Computed values

Formula & Space group & Case & Functional & Result \\
\hline
Al₂FeF₉ & P3̄m1, No. 164 & +2% biaxial strain in the (0001) plane, other dimensions held & DFT (PBE) & average nearest-neighbor distance ⟨d_NN⟩ 1.865 Å; distance from iron to the closest atom in its first coordination shell 1.977 Å; longest Fe bond length in the first coordination shell 1.977 Å \\
InSc3N4 & P4/mmm & on the lattice of YSc3N4 & DFT (PBE) & average nearest-neighbor distance ⟨d_NN⟩ 2.262 Å; ⟨d_NN⟩ (In site, 6-fold coordination) 2.344 Å \\
Mo₃WS₂Te₆ & Imm2, No. 44 & -2.25% uniaxial strain along [100], other dimensions held & rev-vdW-DF2 & average nearest-neighbor distance ⟨d_NN⟩ 2.616 Å; distance from sulfur to the closest atom in its first coordination shell 2.429 Å; longest S bond length in the first coordination shell 2.440 Å \\
Ni₂GeSi & Pmn2₁, No. 31 & +2% biaxial strain in the (010) plane, other dimensions held & DFT (PBE) & average nearest-neighbor distance ⟨d_NN⟩ 2.340 Å; distance from germanium to the closest atom in its first coordination shell 2.381 Å; longest Ge bond length in the first coordination shell 2.829 Å \\
NbPO5 & P4/nmm & +4.5% shear strain between [001] and [100] & DFT (PBE) & average nearest-neighbor distance ⟨d_NN⟩ 1.603 Å; distance from oxygen to the closest atom in its first coordination shell 1.540 Å; longest O bond length in the first coordination shell 1.760 Å \\
Y2CoZn4Pb4 & Pmm2 & +2% biaxial strain in the (010) plane, other dimensions held & DFT (PBE) & average nearest-neighbor distance ⟨d_NN⟩ 2.926 Å; distance from lead to the closest atom in its first coordination shell 2.737 Å; longest Pb bond length in the first coordination shell 3.606 Å \\
HfSnSe4 & - & sheet & DFT (PBE) & average nearest-neighbor distance ⟨d_NN⟩ 2.706 Å; geometric thickness (center to center of the outermost atoms) 3.185 Å; cell length a 3.779 Å; b-axis lattice constant 6.735 Å; ⟨d_NN⟩ (Hf site, 6-fold coordination) 2.701 Å \\
SnHf₃Se₈ & P3̄m1, No. 164 & on the lattice of Hf3SnS8 & PBE+D3(BJ) & average nearest-neighbor distance ⟨d_NN⟩ 2.638 Å; ⟨d_NN⟩ (Se site, 3-fold coordination) 2.638 Å \\
IrCo2Ag & P4/mmm & on the lattice of TaCo2Ag & DFT (PBE) & average nearest-neighbor distance ⟨d_NN⟩ 2.626 Å; ⟨d_NN⟩ (Ir site, 12-fold coordination) 2.698 Å \\
BST50 & P4/mmm, No. 123 & on the lattice of BaSrHf2O6 & DFT (PBE) & average nearest-neighbor distance ⟨d_NN⟩ 2.264 Å; ⟨d_NN⟩ (Ti site, 6-fold coordination) 2.093 Å \\
NbBiNa₂O₆ & R3, No. 146 & on the lattice of Na2TaNbO6 & DFT (PBEsol) & average nearest-neighbor distance ⟨d_NN⟩ 2.026 Å; ⟨d_NN⟩ (Bi site, 6-fold coordination) 2.074 Å \\
HgLi & Pm3̄m, No. 221 & on the lattice of LiMg & DFT (PBEsol) & average nearest-neighbor distance ⟨d_NN⟩ 2.952 Å; ⟨d_NN⟩ (Hg site, 8-fold coordination) 2.952 Å \\
hafnium titanate & Pmmm, No. 47 & +1.5% uniaxial strain along [010], other dimensions held & DFT (r2SCAN) & average nearest-neighbor distance ⟨d_NN⟩ 2.011 Å; distance from oxygen to the closest atom in its first coordination shell 1.996 Å; longest O bond length in the first coordination shell 2.116 Å \\
GeBiSbS₄ & R3m, No. 160 & on the lattice of GeBiSbSe4 & rev-vdW-DF2 & average nearest-neighbor distance ⟨d_NN⟩ 2.723 Å; mean first-shell distance at the S site 2.887 Å \\
Sn₂HfBa₃O₉ & P4/mmm, No. 123 & -3% biaxial strain in the (001) plane, other dimensions held & DFT (r2SCAN) & average nearest-neighbor distance ⟨d_NN⟩ 2.190 Å; distance from barium to the closest atom in its first coordination shell 2.847 Å; longest Ba bond length in the first coordination shell 2.896 Å \\
indium monotelluride & - & freestanding sheet & DFT (PBEsol) & average nearest-neighbor distance ⟨d_NN⟩ 2.803 Å; geometric thickness (center to center of the outermost atoms) 5.551 Å; cell length a 4.285 Å; ⟨d_NN⟩ (Te site, 3-fold coordination) 2.839 Å \\